Computed values

| formula | space group | case | method | surface energy [J/m²] |
|---|---|---|---|---|
| La3Pt4Zn4(121) surface | #71 | - | r2SCAN | 1.02 |
| Sc5HfC4(001) surface | #12 | - | r2SCAN | 1.42 |
| Fe-langasite Ba3Fe3NbSi2O14(10-10) surface | - | - | r2SCAN+U | 0.97 |
| K2Au3(001) surface | #71 | - | r2SCAN | 0.27 |
| Mg2HgSe3 | Cc | (010) surface | r2SCAN | 0.37 |
| V20RuSi4C7 | Cmm2 | (010) surface | r2SCAN | 2.71 |
| MgCd2Se2S(010) surface | #44 | - | r2SCAN+rVV10 | 0.57 |
| Ba2CuZn | P63/mmc | (0001) surface | r2SCAN+rVV10 | 0.28 |